DFT results

[r²SCAN] Au3 Cu5 (space group Cmmm, no. 65), pressure: 3 GPa (remark: without LO-TO splitting): highest optical phonon frequency at Γ = 215 cm-1
[DD-PBE0] Ge1 O4 Sn1 (space group Cmmm, no. 65): calculated E_g (direct) = 3.305 eV